Formula  Symmetry  Theory  Result  experiment
GaS  R3m  r2SCAN  bulk modulus 25 GPa  GaS (P63/mmc): bulk modulus 37 GPa
Y4Ni3Ge  Pm  r2SCAN  shear modulus 34 GPa; Young's modulus 89 GPa  -